Calculated properties

DFT (PBEsol) run on rhombohedral LaGaO3 [R-3c], neutral La-site vacancy, 30-site supercell, all Δμ = 0 relative to the elemental phases finished: defect formation energy = 12.80 eV
rMS-RPBEl run on tetragonal Mg6LaIn2 [P4/mmm], Cd dopant on an In site, 1 in every 8 substituted finished: mean density of states in a window of roughly ±0.4 eV centred on EF = 0.412 states/eV per atom
hybrid DFT (HSE06) run on (100)-oriented tetragonal CsSrCl3 surface, 11.6-Å-thick slab finished: ionisation energy = 7.70 eV
DFT (PBEsol) run on Ga2Al3As3Sb2 [I-4m2] finished: E_form = -0.22 eV atom⁻¹
SevenNet-0 (machine-learned potential) run on tetragonal Mn2B [I4/mcm], Mg dopant on a Mn site, 1 in every 16 substituted finished: substitution energy = 1.65 eV
DFT (r2SCAN) run on trigonal TaNb4VC3 [P3m1] finished: a-axis length = 3.096 Å, c lattice constant = 14.69 Å
DFT (PBEsol) run on orthorhombic RbFe2Te3 [C2221], Rh dopant on a Fe site, 1 in every 8 substituted finished: substitution energy = -0.22 eV
hybrid DFT (HSE06) run on tetragonal SrNi2Sb2 [P4/nmm], neutral Ni-site vacancy (5-fold site), 30 atoms/cell finished: mean density of states in a window of roughly ±0.4 eV centred on EF = 0.416 states/eV per atom
DFT (PBEsol) run on Pt2Ag5, (100) film, about 9 Å thick ({310} on the underlying cubic axes), with Hg for the outermost Ag finished: average nearest-neighbor distance = 2.722 Å, vertical height h between the lowest and highest atoms = 7.822 Å, minimum distance d_min from a substitution site to any atom in the rest of the slab = 2.715 Å
HSEsol run on monoclinic Hf5TaC6 [C2/m] finished: mean density of states in a window of roughly ±0.4 eV centred on EF = 0.129 states/eV per atom
DFT (r2SCAN) run on rhombohedral MgRhF6 [R-3], Sb dopant on a Rh site, 1 in every 4 substituted (remark: doubtful) finished: substitution energy = -4.59 eV
DFT (PBEsol) run on thortveitite-type In2Si2O7, Mo dopant on an In site, 1 in every 6 substituted (remark: doubtful: two programs disagree under PBEsol) finished: maximum spin magnetic moment on a single atom = 1.822 μB
DFT (r2SCAN) run on monoclinic K6Na6Bi3Sb [Cm] (remark: doubtful: it includes the strain energy of another functional's geometry) finished: E_form = -0.53 eV atom⁻¹
DFT (PBEsol) run on tetragonal NbWGe2Si2 [P4mm], neutral Nb-site vacancy, 24 atoms/cell finished: mean density of states in a window of roughly ±0.4 eV centred on EF = 0.368 states/eV per atom
hybrid DFT (HSE06) run on (110)-oriented cubic CrFeSi surface [F-43m], 13.1-Å-thick slab (remark: doubtful: it includes the strain energy of another functional's geometry) finished: γ_surf = 3.12 J m-2
CHGNet 0.3.0 (machine-learned potential) run on (001)-oriented monoclinic CaV2O6 surface [C2/c], 8.3-Å-thick slab finished: γ_surf = 0.42 J m-2